Simulation summary

We ran HSE06+D3 on CaN$_2$Cl$_2$ [C2/m, no. 12] (biaxially strained by +1.6% in the (001) plane) and found that its calculated electronic band gap is 7.17 eV.